Computed values

1. (001) ZrRh$_{8}$Sb$_{2}$ surface (Immm, orthorhombic), film thickness 6.1 Å: HSEsol calculated band gap 0.00 eV
2. BaMnWO$_{6}$ (P312, trigonal), neutral O-site vacancy (V$_{O}$), simulation box of 27 atoms: r²SCAN+rVV10 calculated widest gap near the Fermi level 1.674 eV, calculated gap between filled and empty levels 1.674 eV
3. Cd2Zn3Hg3S6Se2 (P1): Stillinger-Weber (force field) shear modulus (Hill average) 28.90 GPa, Young's modulus (Hill average) 75.95 GPa, highest zone-centre vibration of the computed cell 422.2 cm⁻¹, energy of mixing from CdZn3S3Se and CdHg3S3Se in the Cm structure 5.237 meV/atom, Poisson's ratio (Hill average) 0.314, longitudinal speed of sound in a polycrystal 4.212 km/s
4. TiMoPd (P4/nmm, tetragonal): DFT-PBEsol density of states within about 0.4 eV of the Fermi level 0.670 states/eV per atom
5. (10$\bar{1}$0) MgZn$_{2}$F$_{6}$ surface (P$\bar{3}$1m, trigonal), film thickness 13.3 Å: DFT-HSE06 calculated smallest direct gap 6.928 eV
6. InGa$_{3}$Se$_{4}$ (Cm, monoclinic), sheet, 1 layer thick: SevenNet-l3i5+D3(BJ) (machine-learned potential) cleavage energy 0.29 J/m²
7. CuAl$_{2}$O$_{4}$ (I4$_{1}$/amd, tetragonal), Na on the Al site (Na$_{Al}$), 1 out of 8: DFT-r2SCAN density of states within about 0.4 eV of the Fermi level 0.259 states/eV per atom, spin polarisation near the Fermi level -91.48 %, net spin moment of the cell 6 μB, largest spin moment on one atom 0.812 μB
8. Ba5SrTa2N6 (Amm2): LAK (remark: doubtful: it includes the strain energy of another functional's geometry) energy of mixing from Sr3TaN3 and Ba3TaN3 in the Cmcm structure 16.16 meV/atom
9. Sr$_{2}$Au$_{4}$AlSn$_{3}$ (P$\bar{4}$m2, tetragonal), neutral Au-site vacancy (V$_{Au}$) (site 2 of 3), simulation box of 30 atoms: BEEF-vdW density of states within about 0.4 eV of the Fermi level 0.441 states/eV per atom
10. HfPtSi (Pnma, orthorhombic), Fe on the Si site (Fe$_{Si}$), 1 out of 8: AM05 (remark: doubtful: it includes the strain energy of another functional's geometry) substitution energy 2.60 eV
11. K$_{3}$LaBr$_{6}$ (R$\bar{3}$, rhombohedral), Na on the K site (Na$_{K}$) (site 1 of 2), 1 out of 12: r²SCAN+rVV10 calculated widest gap near the Fermi level 4.658 eV, calculated gap between filled and empty levels 4.658 eV
12. GeSi$_{8}$C (Imm2, orthorhombic): GFN1-xTB (tight binding) density of states within about 0.4 eV of the Fermi level 0.071 states/eV per atom
13. CsInVCl$_{6}$ (P312, trigonal): DFT-PBEsol (remark: not the ground state) mean electron mass 0.89 electron masses
14. Co$_{3}$Pt$_{5}$ (P4/mmm, tetragonal): DFT-HSE06 (remark: doubtful: it includes the strain energy of another functional's geometry) energy of formation -0.41 eV per atom
15. (100) YSc$_{4}$AlN$_{6}$ surface (C2/m, monoclinic), film thickness 4.7 Å: HISS electron affinity 2.89 eV
16. Hf2ZrSnSe8 (P3m1), Al substituting for Sn, 1 in 4: rVV10 (remark: doubtful: the moment doesn't fit the electron count, so bands are partly filled on this k-mesh) net spin moment of the cell 0.769 μB, largest spin moment on one atom 0.088 μB
17. (001) AgBS$_{2}$ surface (C2/c, monoclinic), film thickness 11.6 Å: DFT-HSE06 ionization potential 6.77 eV
18. hcp Al (P6$_{3}$/mmc, hexagonal), substitutional Li atom (Li$_{Al}$), 1 out of 36: optB88-vdW (remark: doubtful) density of states within about 0.4 eV of the Fermi level 0.374 states/eV per atom
19. Rb$_{2}$VCl$_{3}$F (Immm, orthorhombic): r²SCAN+D3(BJ)-ATM (remark: not the ground state; doubtful) mean electron mass 0.99 electron masses
20. (010) AgSbSe surface (Pnma, orthorhombic), film thickness 4.3 Å: DFT-PBEsol ionization potential 4.96 eV
21. YLu7N4Bi4 (I-42m): DFT-PBEsol calculated band gap 0.00 eV
22. TiAl5 (C2/m), (010) surface, 4.3 Å film: DFT-HSE06 density of states within about 0.2 eV of the Fermi level 0.320 states/eV per atom
23. (11$\bar{2}$0) Zr$_{4}$C$_{2}$TeSe surface (P$\bar{6}$m2, hexagonal), film thickness 8.7 Å: DFT-PBEsol work function 3.70 eV
24. Mn$_{2}$PtNi$_{5}$ (Pbam, orthorhombic), neutral Mn-site vacancy (V$_{Mn}$), 32-site supercell, all Δμ = 0 relative to the elemental phases: optPBE-vdW (remark: doubtful: it includes the strain energy of another functional's geometry) defect formation energy 1.61 eV